Calculated properties

Calculations on rhombohedral In4Ga3Sb3As4 (#160) with DFT-PBEsol (remark: without LO-TO splitting) yield an ω_max(Γ) of 249 1/cm. With PET-MAD-S 1.6 (machine-learned potential), we obtain for rhombohedral Pb3Sn2Se4Te (#160) (+2.25% [0001]/[1-100] shear strain) a softest optical mode frequency at q = 0 (negative if unstable) of 16.04 1/cm. Calculations on tetragonal Ga3P2As (#119) (ε_biax = -3% in the (001) plane) with GFN1-xTB (tight binding) (remark: without LO-TO splitting) yield an ω_max(Γ) of 346 1/cm. Calculations on cubic LiAgTe (#216) with DFT-PBEsol yield a formation enthalpy of -0.53 eV atom⁻¹. With DFT (r2SCAN), we obtain for KNaC2N2 (Pmc21) a low-frequency dielectric constant of 3.0. Calculations on cubic Ca3PBr3 (#221) (uniaxial strain ε = -1% along [001]) with DFT (LDA) yield a strain energy of 0.919 meV per atom and a longitudinal stress in uniaxial tension (+) or compression (−) of -1.129 GPa. With BEEF-vdW, we obtain for tetragonal Fr2PI5 (#107) a formation enthalpy of -0.99 eV atom⁻¹. With AM05, we obtain for trigonal Be2CdZnS4 (#156) (remark: doubtful: it includes the strain energy of another functional's geometry) a formation enthalpy of -0.72 eV atom⁻¹. With DFT (r2SCAN), we obtain for rhombohedral Sc2In2S (#166) (uniaxial strain ε = -1.5% along [11-20]) (remark: without LO-TO splitting) an ω_max(Γ) of 363 1/cm. Calculations on rhombohedral CuCNTe (#160) with vdW-DF-cx yield a formation enthalpy of 0.51 eV atom⁻¹. With r2SCAN+rVV10, we obtain for tetragonal SrPtZn (#129) a density of states N(E) averaged over approximately EF ± 0.2 eV of 0.292 states/eV per atom. With DFT-PBEsol, we obtain for tetragonal MoRhPt (#107) a softest optical mode frequency at q = 0 (negative if unstable) of 119.4 1/cm, a 300 K lattice-scattering resistivity in the basal plane of 7.767 uOhm cm, a c-axis ρe-ph at room temperature of 25.88 uOhm cm, an electron-phonon coupling parameter of 0.406 and an electron mean free path (EMFP) at room temperature of 7.939 nm.